Relaxed structures from a DFT study of Zn on Hf's site near the interface of amorphous HfO2 on amorphous In3GaZn2O8

They can include metastable forms and reference structures, such as a clean host or a free molecule. Learned potentials proposed many of the starting structures, and made any amorphous part.

A periodic cell (Ga10Hf39In30O160Zn21, charge +1, net moment 1 μB), relaxed in r2SCAN:
260
Lattice="11 0 0 0 11 0 0 0 26.6804" pbc="T T T"
O 7.872 0.961 0.033
O 5.94 8.354 0.069
In 1.686 9.283 0.158
O 4.399 5.687 0.358
O 5.323 0.218 0.481
Ga 0.905 4.094 0.714
O 3.429 8.268 0.662
O 10.554 5.4 0.905
In 9.629 1.876 0.957
Zn 5.05 2.127 1.042
O 0.423 7.808 1.071
O 7.011 5.398 1.549
O 7.521 9.622 1.475
O 8.912 7.349 1.581
Zn 6.967 7.497 1.61
In 9.664 9.413 1.791
In 1.892 0.977 1.923
O 0.614 2.635 1.898
In 4.84 9.476 1.857
O 0.714 10.232 1.861
O 1.978 5.068 1.961
In 3.68 6.505 2.106
Zn 7.237 0.459 2.159
O 3.589 2.2 2.347
In 8.935 5.277 2.353
Ga 0.751 6.475 2.366
O 9.245 0.44 2.47
O 6.427 2.344 2.485
Zn 5.999 4.193 2.61
O 9.162 3.209 2.757
O 5.349 7.645 2.809
O 3.16 10.441 2.819
O 2.129 7.374 3.247
Zn 3.043 3.812 3.297
O 5.796 10.721 3.385
O 4.593 5.049 3.523
O 10.55 5.946 3.657
In 1.563 9.284 3.661
Zn 4.271 0.868 3.765
O 10.292 9.108 3.877
Zn 7.762 2.432 3.956
In 0.017 3.384 3.982
O 0.704 1.274 4.24
O 7.922 5.634 4.251
In 9.945 0.14 4.507
In 5.763 6.623 4.703
In 9.27 7.39 4.669
O 1.875 3.945 4.787
O 7.306 8.129 4.793
O 7.99 0.696 4.923
In 6.637 9.972 5.236
O 3.507 1.344 5.413
O 9.811 3.658 5.633
O 7.063 3.11 5.668
O 3.827 6.933 5.675
O 1.852 9.343 5.719
Ga 8.107 4.658 5.858
In 1.55 1.166 6.208
In 2.616 5.276 6.218
O 4.742 9.733 6.237
O 6.332 5.534 6.372
O 10.657 0.058 6.505
Ga 3.348 8.501 6.499
O 9.909 7.95 6.553
Ga 4.269 0.432 6.842
Zn 5.509 3.613 6.866
In 7.623 1.428 6.96
Zn 0.329 9.193 6.961
O 7.419 10.353 7.163
O 5.557 1.594 7.39
O 8.836 5.319 7.449
O 3.832 4.248 7.5
O 1.021 5.544 7.469
In 10.591 3.985 7.664
O 2.752 0.314 7.855
O 0.867 2.261 7.912
Ga 9.157 7.061 7.939
O 9.082 2.333 8.072
Zn 6.371 6.072 8.188
O 2.838 8.121 8.235
In 10.327 0.592 8.554
O 7.546 7.564 8.745
O 6.336 4.092 8.797
O 0.509 9.776 8.848
Zn 1.479 6.74 8.966
In 7.027 9.681 9.069
O 10.424 7.034 9.285
Zn 5.401 1.312 9.396
Zn 2.141 1.957 9.351
In 2.651 9.818 9.5
In 4.314 4.472 9.556
O 4.961 10.38 9.581
O 7.275 1.199 9.671
In 8.022 3.366 9.738
O 9.058 10.034 9.708
O 10.055 4.249 9.795
O 5.278 6.439 9.835
O 3.989 2.453 9.893
O 2.653 5.661 10.239
Ga 10.521 8.81 10.248
O 10.43 1.204 10.516
O 2.318 0.466 10.733
O 1.348 8.033 10.707
Ga 9.809 5.918 10.776
In 7.017 7.079 11.009
In 3.764 7.212 11.107
In 8.514 0.564 11.225
O 1.657 2.966 11.2
O 8.012 5.27 11.16
O 6.653 9.11 11.153
O 9.172 7.672 11.334
In 10.605 3.037 11.58
O 3.549 9.168 11.609
Ga 5.153 10.135 11.554
Zn 0.762 0.395 11.836
O 8.493 2.693 11.751
In 3.566 1.92 11.941
O 4.057 4.082 12.098
In 2.034 4.799 12.111
O 10.811 9.703 12.078
O 5.438 0.884 12.237
O 10.876 5.251 12.181
O 5.399 6.783 12.556
In 1.353 8.365 12.792
Zn 8.062 4.217 12.885
O 8.068 10.713 13.027
In 9.131 8.809 13.1
O 10.831 1.522 13.159
O 2.589 6.604 13.212
Ga 4.999 5.111 13.255
O 2.627 1.011 13.607
O 5.207 9.854 13.703
O 6.411 4.097 13.787
O 10.713 7.52 13.882
O 1.232 3.946 13.974
Zn 5.859 8.047 14.036
O 7.72 7.726 14.085
Hf 6.371 0.401 14.22
O 9.2 4.608 14.404
Hf 10.973 5.603 14.374
Zn 3.386 10.373 14.38
Zn 9.777 0.739 14.661
Hf 1.183 2.05 14.699
O 2.233 8.781 14.708
O 4.338 5.298 15.003
O 5.202 1.924 15.083
Hf 3.148 6.977 15.337
O 8.103 0.364 15.399
O 0.499 10.982 15.397
Zn 8.275 6.729 15.571
O 10.41 2.435 15.684
O 4.88 7.995 15.725
Hf 5.837 3.881 15.751
O 1.478 5.933 15.848
O 5.859 10.762 16.218
O 2.451 2.388 16.265
O 9.98 5.95 16.271
O 7.498 2.763 16.353
Hf 9.227 3.88 16.422
O 6.997 5.406 16.385
O 3.138 10.696 16.367
Hf 1.332 9.742 16.663
Hf 4.349 1.226 16.836
O 7.62 7.917 17.082
Hf 7.817 0.879 17.309
O 2.51 7.812 17.314
O 10.805 8.26 17.347
Hf 5.82 8.95 17.288
O 4.705 3.401 17.36
O 0.097 4.099 17.62
Hf 0.593 6.371 17.661
O 9.537 10.654 17.672
Hf 1.954 3.265 17.964
O 8.605 4.604 18.247
O 5.959 1.281 18.313
Hf 9.059 8.781 18.333
O 9.172 2.007 18.373
Hf 7.058 5.991 18.364
O 5.277 7.299 18.408
O 7.261 10.042 18.523
O 1.34 10.592 18.509
O 3.358 1.857 18.694
O 2.158 5.166 18.722
O 4.588 9.785 18.762
O 0.815 2.06 19.106
Hf 3.476 8.047 19.186
Hf 10.449 0.492 19.326
Hf 5.208 2.976 19.422
O 6.044 4.75 19.442
Hf 10.013 3.635 19.469
O 10.628 5.842 19.543
O 8.306 7.158 19.508
O 1.419 7.687 19.745
O 10.093 9.378 19.955
Hf 2.588 0.51 20.06
Hf 6.214 10.975 20.154
O 6.751 2.215 20.559
Hf 1.488 5.752 20.645
O 3.637 6.612 20.613
O 4.528 1.001 20.76
O 9.849 1.927 20.823
O 8.694 4.427 20.818
O 2.926 9.545 20.756
O 0.716 0.074 21.018
O 0.534 3.961 21.001
O 4.241 3.675 21.098
O 7.947 10.842 21.08
Hf 9.248 6.328 21.178
Hf 0.69 8.999 21.226
O 2.32 1.868 21.597
O 5.791 9.582 21.679
O 0.065 6.965 21.92
Hf 7.445 3.355 22.027
Hf 0.405 2.105 22.059
Hf 4.383 5.472 22.145
O 7.95 7.615 22.107
O 6.396 5.075 22.431
O 2.269 5.64 22.524
Hf 4.102 2.156 22.623
Hf 3.996 9.098 22.633
Hf 7.849 9.593 22.587
O 1.955 8.544 22.829
O 9.948 9.421 22.785
O 4.142 0.088 23.118
O 8.867 5.41 23.119
O 4.824 7.285 23.177
O 6.08 2.222 23.296
O 8.604 2.689 23.561
O 4.017 4.059 23.609
O 0.468 0.648 23.699
O 0.298 3.22 23.773
Hf 7.218 6.571 23.763
Hf 1.366 6.867 23.837
O 8.201 10.885 24.32
O 3.022 1.838 24.393
O 7.013 8.579 24.353
Hf 9.662 4.226 24.607
Hf 10.267 10.248 24.602
O 3.753 9.143 24.742
O 10.942 5.901 24.918
Zn 3.642 0.086 25.009
Hf 7.188 1.973 25.028
O 5.737 5.813 25.014
O 2.842 6.306 25.071
Hf 1.061 1.863 25.25
O 0.494 8.543 25.17
O 8.378 6.269 25.505
Hf 3.921 4.344 25.574
Hf 4.501 7.439 25.577
O 5.601 0.193 25.693
O 8.083 3.595 25.818
O 5.445 3.03 26.071
Hf 7.278 9.816 26.085
O 10.717 0.561 26.163
O 10.638 3.144 26.206
O 2.229 3.476 26.232
O 9.232 9.112 26.163
Hf 10.044 7.124 26.338
Zn 6.867 5.006 26.387
O 2.32 0.322 26.454

A periodic cell (Ga10Hf39In30O160Zn21, charge +1, net moment 1 μB), relaxed in r2SCAN:
260
Lattice="11 0 0 0 11 0 0 0 26.6804" pbc="T T T"
O 5.215 3.407 0.04
In 1.685 9.405 0.244
O 4.35 5.948 0.33
Ga 0.837 4.096 0.696
O 3.438 8.403 0.68
O 5.425 10.986 0.714
O 10.489 5.418 0.888
Zn 4.888 1.798 1.004
In 9.657 1.839 0.968
O 0.362 7.861 1.116
O 7.01 5.401 1.413
Zn 6.908 7.453 1.463
O 7.495 9.591 1.526
O 8.849 7.367 1.619
In 9.663 9.406 1.783
O 0.571 2.671 1.926
O 1.936 5.097 1.919
Zn 5.756 4.075 2.041
In 4.753 9.535 2.034
O 0.685 10.264 1.966
Zn 7.108 0.442 2.066
In 1.856 1.006 2.083
In 3.632 6.58 2.112
In 8.857 5.247 2.348
Ga 0.702 6.479 2.353
O 9.144 0.41 2.459
O 3.556 2.189 2.455
O 6.38 2.255 2.48
O 9.114 3.196 2.785
O 5.367 7.661 2.774
O 3.106 10.459 3.035
Zn 3.034 3.87 3.267
O 4.637 5.03 3.341
O 2.075 7.367 3.271
O 5.804 10.723 3.549
O 10.499 5.923 3.637
In 1.507 9.265 3.738
Zn 4.307 0.931 3.845
Zn 7.636 2.416 3.932
O 10.24 9.111 3.907
In 10.981 3.434 3.977
O 0.662 1.303 4.253
O 7.904 5.624 4.27
In 9.908 0.158 4.503
In 5.776 6.517 4.61
In 9.226 7.385 4.662
O 1.859 3.984 4.761
O 7.256 8.062 4.909
O 7.986 0.71 4.969
In 6.637 9.934 5.31
O 3.492 1.373 5.492
O 3.841 6.902 5.646
O 7.061 3.093 5.707
O 9.816 3.673 5.666
O 1.848 9.29 5.784
Ga 8.121 4.631 5.857
In 1.53 1.157 6.218
In 2.613 5.27 6.207
O 4.739 9.716 6.329
O 6.277 5.469 6.368
O 10.653 0.044 6.51
Ga 3.368 8.457 6.519
O 9.905 7.913 6.551
Ga 4.25 0.419 6.889
Zn 5.512 3.59 6.859
In 7.638 1.413 6.98
Zn 0.302 9.171 6.973
O 7.442 10.344 7.209
O 5.559 1.591 7.408
O 3.842 4.229 7.491
O 8.792 5.304 7.47
O 1.037 5.513 7.489
In 10.583 3.974 7.686
O 2.731 0.306 7.898
O 0.857 2.252 7.923
Ga 9.146 7.045 7.941
O 9.088 2.319 8.1
Zn 6.373 6.055 8.175
O 2.863 8.074 8.263
In 10.334 0.577 8.569
O 6.33 4.075 8.802
O 7.535 7.547 8.752
O 0.502 9.753 8.857
Zn 1.478 6.721 8.978
In 7.027 9.664 9.097
Zn 2.144 1.916 9.343
O 10.419 7.012 9.282
Zn 5.414 1.302 9.419
In 2.649 9.785 9.505
In 4.317 4.455 9.565
O 4.975 10.371 9.596
O 7.283 1.195 9.697
O 9.058 10.026 9.73
In 8.015 3.357 9.753
O 10.05 4.237 9.803
O 5.278 6.421 9.826
O 3.986 2.436 9.883
O 2.648 5.63 10.24
Ga 10.519 8.793 10.252
O 10.448 1.185 10.54
O 2.317 0.438 10.731
O 1.341 8.005 10.703
Ga 9.81 5.904 10.784
In 7.013 7.057 11.01
In 3.759 7.185 11.102
In 8.525 0.553 11.248
O 1.654 2.936 11.207
O 8.013 5.253 11.175
O 6.66 9.093 11.181
O 9.178 7.66 11.329
In 10.603 3.032 11.591
O 3.551 9.144 11.599
Ga 5.153 10.12 11.568
O 8.495 2.681 11.763
Zn 0.786 0.389 11.864
In 3.57 1.911 11.928
O 4.061 4.062 12.092
In 2.035 4.77 12.12
O 10.826 9.691 12.085
O 5.437 0.883 12.234
O 10.874 5.225 12.184
O 5.394 6.751 12.539
In 1.345 8.326 12.787
Zn 8.048 4.198 12.906
In 9.143 8.785 13.103
O 8.108 10.709 13.066
O 10.796 1.499 13.169
O 2.585 6.573 13.195
Ga 4.991 5.09 13.265
O 2.582 0.962 13.544
O 5.217 9.852 13.683
O 6.395 4.066 13.8
O 10.71 7.48 13.876
O 1.222 3.891 13.969
Zn 5.871 8.037 13.978
O 7.724 7.682 14.053
Hf 6.354 0.424 14.235
Zn 3.384 10.345 14.338
O 9.206 4.552 14.415
Hf 10.976 5.564 14.391
Zn 9.744 0.679 14.646
Hf 1.199 1.989 14.701
O 2.233 8.761 14.673
O 4.317 5.283 15.003
O 5.172 1.915 15.1
Hf 3.129 6.976 15.345
O 8.066 0.413 15.419
O 0.466 10.945 15.384
O 10.386 2.404 15.637
Zn 8.291 6.713 15.56
O 4.889 7.966 15.656
Hf 5.799 3.878 15.775
O 1.482 5.896 15.839
O 5.846 10.766 16.194
O 2.436 2.351 16.252
O 9.988 5.94 16.262
O 3.102 10.719 16.281
O 7.458 2.779 16.388
O 6.98 5.412 16.37
Hf 9.212 3.869 16.454
Hf 1.358 9.727 16.676
Hf 4.339 1.186 16.88
O 7.635 7.922 17.041
Hf 5.801 8.92 17.19
Hf 7.777 0.904 17.34
O 2.491 7.823 17.276
O 4.639 3.384 17.35
O 10.795 8.286 17.365
O 0.131 4.076 17.578
Hf 0.653 6.422 17.666
O 9.466 10.678 17.676
Hf 2.022 3.304 17.937
O 9.248 2.08 18.23
O 8.614 4.64 18.236
Hf 7.068 6.026 18.337
Hf 9.038 8.796 18.332
O 5.941 1.263 18.357
O 5.295 7.368 18.406
O 4.479 9.886 18.502
O 7.21 9.998 18.511
O 1.279 10.662 18.472
O 3.373 1.869 18.72
O 2.178 5.176 18.719
O 0.894 2.119 19.134
Hf 10.476 0.553 19.241
O 5.954 4.827 19.325
Hf 10.055 3.669 19.444
Hf 3.597 8.127 19.367
Hf 5.244 3.013 19.466
O 10.675 5.862 19.497
O 8.334 7.181 19.49
O 1.477 7.702 19.726
O 10.012 9.462 19.992
Hf 5.897 10.636 20.035
Hf 2.479 0.653 20.11
O 6.817 2.481 20.537
O 9.825 1.937 20.702
O 8.726 4.503 20.741
Hf 1.52 5.768 20.651
O 3.603 6.558 20.665
O 2.714 9.685 20.722
O 4.507 0.98 20.755
O 5.089 8.97 20.869
O 0.623 0.163 21.015
O 0.492 3.985 21.035
Hf 9.289 6.348 21.141
O 4.265 3.678 21.164
Hf 0.697 9.057 21.188
O 7.376 10.652 21.324
O 2.301 1.901 21.73
O 0.096 6.974 21.88
Hf 7.503 3.51 22.03
Hf 0.317 2.13 22.101
O 8.031 7.621 22.093
Hf 4.372 5.466 22.234
O 6.394 5.216 22.374
O 2.243 5.623 22.56
Hf 3.916 9.077 22.592
Hf 4.155 2.165 22.723
Hf 8.191 9.54 22.656
O 4.462 0.048 22.767
O 1.96 8.55 22.816
O 10.204 9.392 22.799
O 8.831 5.353 23.106
O 4.812 7.344 23.23
O 6.205 2.419 23.287
O 8.931 2.602 23.275
O 0.555 0.681 23.73
O 4.044 4.059 23.708
O 0.482 3.246 23.816
Hf 7.222 6.612 23.773
Hf 1.334 6.874 23.83
O 7.182 8.686 24.234
O 8.579 10.923 24.246
O 3.204 1.67 24.466
Hf 9.771 4.154 24.523
Hf 7.517 1.703 24.688
O 3.873 9.324 24.698
Hf 10.475 10.245 24.693
O 10.902 5.915 24.898
O 6.083 0.28 24.967
O 5.724 5.848 25
O 2.816 6.386 25.056
O 0.574 8.517 25.235
Hf 1.294 1.829 25.27
Zn 4.153 0.157 25.409
O 8.045 3.523 25.493
O 8.348 6.353 25.501
Hf 4.487 7.543 25.554
Hf 3.874 4.492 25.663
Hf 7.197 9.932 26.039
O 10.957 0.486 26.235
O 10.621 3.081 26.192
O 2.192 3.554 26.222
Zn 6.91 4.877 26.246
O 9.248 9.161 26.195
Hf 10.013 7.144 26.331
O 6.05 8.322 26.594
O 2.497 0.426 26.678
O 7.981 0.951 26.654

A periodic cell (Ga10Hf39In30O160Zn21, charge +2), relaxed in r2SCAN:
260
Lattice="11 0 0 0 11 0 0 0 26.6804" pbc="T T T"
O 5.982 8.346 0.029
O 7.911 0.974 0.083
In 1.757 9.265 0.161
O 4.426 5.671 0.365
O 5.38 0.203 0.472
Ga 0.93 4.097 0.727
O 3.477 8.247 0.706
O 10.568 5.4 0.911
In 9.689 1.878 0.981
Zn 5.082 2.111 1.04
O 0.452 7.811 1.095
O 7.045 5.395 1.548
O 7.532 9.606 1.505
O 8.938 7.35 1.624
Zn 6.995 7.482 1.578
In 9.714 9.408 1.806
In 1.946 0.974 1.876
O 0.652 2.633 1.916
In 4.889 9.47 1.865
O 0.766 10.231 1.87
O 1.996 5.072 1.979
Zn 7.272 0.468 2.147
In 3.71 6.498 2.113
O 3.624 2.201 2.345
In 8.963 5.269 2.369
Ga 0.783 6.483 2.391
O 9.276 0.427 2.48
O 6.449 2.343 2.506
Zn 6.013 4.193 2.59
O 9.192 3.204 2.785
O 5.398 7.634 2.806
O 3.21 10.446 2.818
Zn 3.065 3.807 3.295
O 2.166 7.37 3.278
O 5.838 10.73 3.387
O 4.621 5.043 3.535
O 10.573 5.942 3.672
In 1.61 9.293 3.661
Zn 4.302 0.873 3.764
O 10.328 9.111 3.891
Zn 7.778 2.424 3.968
In 0.05 3.381 3.993
O 0.715 1.286 4.268
O 7.94 5.633 4.268
In 9.973 0.139 4.521
In 5.795 6.616 4.698
In 9.296 7.398 4.666
O 1.906 3.952 4.795
O 8.018 0.702 4.943
O 7.328 8.116 4.853
In 6.661 9.974 5.237
O 3.539 1.361 5.414
O 7.103 3.108 5.699
O 9.846 3.667 5.654
O 3.87 6.942 5.688
O 1.883 9.362 5.724
Ga 8.154 4.655 5.862
In 1.576 1.166 6.211
In 2.653 5.29 6.204
O 4.766 9.748 6.242
O 6.332 5.503 6.383
O 10.676 0.059 6.526
Ga 3.375 8.513 6.5
O 9.945 7.945 6.554
Ga 4.297 0.448 6.839
Zn 5.546 3.618 6.859
In 7.662 1.419 6.984
Zn 0.355 9.198 6.961
O 7.427 10.356 7.173
O 5.583 1.621 7.398
O 3.869 4.247 7.49
O 8.848 5.326 7.46
O 1.069 5.538 7.485
In 10.617 3.99 7.68
O 2.783 0.329 7.857
O 0.89 2.269 7.916
Ga 9.171 7.073 7.935
O 9.114 2.336 8.097
Zn 6.391 6.081 8.192
O 2.851 8.122 8.234
In 10.371 0.599 8.574
O 7.561 7.571 8.746
O 6.35 4.098 8.801
O 0.538 9.775 8.857
Zn 1.487 6.746 8.979
In 7.049 9.693 9.08
Zn 2.162 1.959 9.346
O 10.439 7.036 9.281
Zn 5.424 1.322 9.407
In 2.683 9.824 9.487
In 4.331 4.478 9.562
O 4.986 10.39 9.577
O 7.298 1.194 9.671
In 8.037 3.381 9.739
O 9.083 10.049 9.714
O 10.071 4.26 9.798
O 5.29 6.446 9.826
O 4.004 2.459 9.888
O 2.657 5.651 10.237
Ga 10.539 8.821 10.25
O 10.472 1.201 10.547
O 2.327 0.471 10.711
O 1.345 7.997 10.706
Ga 9.822 5.93 10.781
In 7.025 7.087 11.015
In 3.767 7.204 11.107
In 8.54 0.574 11.237
O 1.661 2.957 11.208
O 8.026 5.282 11.165
O 6.673 9.126 11.167
O 9.191 7.69 11.326
In 10.608 3.056 11.589
O 3.551 9.17 11.568
Ga 5.157 10.139 11.554
O 8.498 2.703 11.743
Zn 0.82 0.423 11.89
In 3.579 1.938 11.938
O 4.057 4.086 12.096
In 2.033 4.793 12.125
O 10.855 9.713 12.081
O 5.438 0.899 12.225
O 10.876 5.25 12.185
O 5.399 6.774 12.537
In 1.341 8.328 12.794
Zn 8.045 4.219 12.89
In 9.151 8.809 13.106
O 8.118 10.734 13.057
O 10.773 1.515 13.161
O 2.592 6.592 13.203
Ga 4.991 5.115 13.266
O 2.531 0.963 13.516
O 5.193 9.866 13.668
O 6.393 4.081 13.785
O 10.702 7.497 13.884
O 1.195 3.907 13.966
Zn 5.863 8.06 13.983
O 7.719 7.714 14.052
Hf 6.34 0.428 14.232
Zn 3.359 10.36 14.334
O 9.18 4.587 14.415
Hf 10.955 5.578 14.397
Zn 9.705 0.714 14.634
Hf 1.154 2.008 14.716
O 2.218 8.766 14.689
O 4.314 5.293 15.005
O 5.153 1.921 15.072
O 8.045 0.383 15.422
Hf 3.118 6.976 15.357
O 0.429 10.955 15.371
O 10.356 2.419 15.647
Zn 8.264 6.722 15.555
O 4.873 7.976 15.655
Hf 5.799 3.878 15.758
O 1.457 5.909 15.854
O 2.41 2.401 16.244
O 5.808 10.764 16.182
O 9.96 5.946 16.279
O 3.058 10.75 16.273
O 7.452 2.763 16.374
O 6.983 5.398 16.377
Hf 9.183 3.884 16.454
Hf 1.316 9.737 16.653
Hf 4.316 1.206 16.856
O 7.603 7.914 17.048
Hf 5.778 8.924 17.196
Hf 7.758 0.892 17.342
O 4.672 3.377 17.345
O 2.485 7.828 17.299
O 10.769 8.285 17.362
O 0.067 4.071 17.605
Hf 0.607 6.419 17.677
O 9.452 10.665 17.676
Hf 1.947 3.297 17.949
O 5.917 1.252 18.336
O 9.184 2.046 18.309
O 8.566 4.617 18.265
Hf 9.007 8.787 18.332
Hf 7.024 6.016 18.351
O 5.261 7.362 18.401
O 4.443 9.883 18.51
O 7.19 9.999 18.508
O 1.245 10.656 18.46
O 3.326 1.874 18.678
O 2.125 5.17 18.721
O 0.832 2.1 19.151
Hf 10.431 0.53 19.265
Hf 3.536 8.119 19.32
Hf 5.217 2.982 19.446
O 5.935 4.814 19.374
Hf 9.992 3.654 19.476
O 10.613 5.849 19.521
O 8.283 7.172 19.509
O 1.41 7.693 19.716
O 9.979 9.454 19.99
Hf 5.87 10.656 20.033
Hf 2.475 0.608 20.053
O 6.767 2.413 20.565
O 3.56 6.563 20.634
O 4.484 0.982 20.717
Hf 1.471 5.769 20.654
O 2.686 9.644 20.706
O 9.782 1.926 20.793
O 8.69 4.463 20.821
O 5.078 8.997 20.896
O 0.616 0.137 21.006
O 0.489 3.972 21.022
O 4.229 3.647 21.124
Hf 9.236 6.342 21.162
Hf 0.653 9.039 21.189
O 7.328 10.661 21.355
O 2.294 1.866 21.664
O 0.043 6.981 21.898
Hf 0.355 2.114 22.058
Hf 7.458 3.41 22.07
O 7.978 7.633 22.134
Hf 4.364 5.451 22.16
O 6.383 5.131 22.416
O 2.235 5.629 22.549
Hf 4.137 2.094 22.637
Hf 3.884 9.059 22.564
Hf 8.068 9.564 22.729
O 1.914 8.537 22.798
O 10.071 9.464 22.823
O 8.831 5.379 23.146
O 4.303 10.961 23.052
O 4.787 7.299 23.224
O 6.108 2.267 23.347
O 8.673 2.648 23.564
O 4.025 4.046 23.614
O 0.502 0.67 23.721
O 0.353 3.233 23.782
Hf 7.215 6.576 23.773
Hf 1.369 6.86 23.855
O 7.068 8.64 24.323
O 3.085 1.809 24.402
O 8.333 10.9 24.405
Hf 9.709 4.196 24.597
Hf 10.375 10.281 24.699
O 3.657 9.112 24.79
O 10.928 5.909 24.913
Zn 3.71 0.047 24.958
Hf 7.246 1.974 25.033
O 5.744 5.803 25.011
O 2.828 6.288 25.1
Hf 1.157 1.889 25.239
O 0.527 8.537 25.201
O 8.36 6.354 25.531
Hf 3.961 4.315 25.576
Hf 4.485 7.426 25.575
O 5.659 0.189 25.684
O 8.115 3.615 25.803
O 5.496 3.032 26.095
Hf 7.321 9.827 26.113
O 10.816 0.577 26.216
O 10.678 3.144 26.213
O 9.283 9.131 26.225
O 2.268 3.478 26.268
Zn 6.887 5.01 26.382
Hf 10.06 7.117 26.36
O 2.385 0.308 26.454
